First-principles data

CuMg<sub>14</sub>AlO<sub>16</sub> in Pmmm | HSE06 hybrid DFT | magnetic moment per atom: 0.00 μB/atom
PrPtSb in P6<sub>3</sub>mc | r2SCAN meta-GGA (remark: 4f moments left out) | magnetic moment per atom: 0.00 μB/atom
Na<sub>2</sub>Pb(BO<sub>3</sub>)<sub>2</sub> in R-3 | r2SCAN meta-GGA | mass density: 4.94 g/cm^3 | energy relative to the most stable decomposition products: -9 meV/atom | cohesive energy: 5.17 eV per atom
α-zinc metaphosphate | r2SCAN meta-GGA | maximum directional lattice thermal conductivity at 300 K from the Boltzmann transport equation with r2SCAN: 7.78 W/mK
TaV<sub>2</sub>C in P-3m1 | r2SCAN meta-GGA | formation energy from the elements: -0.30 eV per atom
Sc<sub>3</sub>Cu<sub>2</sub>Ga in P-3m1, (11-20) slab | r2SCAN meta-GGA | surface energy per unit area: 1.39 J m⁻²
PrRh6P4 in P-6, hexagonal | r2SCAN meta-GGA | mass density: 9.13 g/cm^3 | energy relative to the most stable decomposition products: 71 meV/atom | Fermi-level density of states: 0.41 per eV per atom
Sc<sub>2</sub>OsIr in Fm-3m, (111) slab | r2SCAN meta-GGA | workfunction: 3.89 eV
Sc<sub>3</sub>Tc in P6<sub>3</sub>/mmc, (20-21) slab | r2SCAN meta-GGA | workfunction: 3.27 eV
Cu<sub>3</sub>In<sub>2</sub>GaSe<sub>6</sub> in C2 | Boltzmann equation in r2SCAN+rVV10 | ratio of largest to smallest principal lattice thermal conductivity at 300 K from the phonon Boltzmann equation at the r²SCAN level: 1.10 | minimum principal component of κ<sub>ph</sub>(300 K) from the BTE at the r²SCAN level: 5.54 W/mK | mean relative phonon linewidth at 300 K (BTE, r2SCAN): 2.96 % | average lattice thermal conductivity at 300 K (r2SCAN+rVV10): 5.82 W/mK
ZrIrGe in Pnma | r2SCAN meta-GGA | mean atomic volume: 16.8 Å3/atom
In3GaBi4 in P-43m | r2SCAN+rVV10 | formation energy from the elements: 0.05 eV per atom